A Si dangling bond (backed by three Si, a centre of the Pb family) near the interface of SiO2 on Si0.75Ge0.25(110) strained to Si (0.7 Å into the Si0.75Ge0.25 from interface 2, total charge +1, reaction: Si-H + H on an anion → bare Si + H2) was studied in HISS (remark: one path at one site in one model; the H2 is bound to the site; an end point may not be fully relaxed; the same calculation in HSE06 missed its lab check), where its ΔE of the initial state vs. lone neutral DB, free H₂ and one hole at E_VBM(Si₀.₇₅Ge₀.₂₅) equals -0.59 eV, its relative TS energy (reference: neutral dangling bond alone + H₂ gas + hole at Ev of Si₀.₇₅Ge₀.₂₅) equals 0.03 eV and its final-state energy minus the summed energies of the lone neutral dangling bond, gas-phase H₂ and a hole at the Si₀.₇₅Ge₀.₂₅ valence band edge equals -0.12 eV.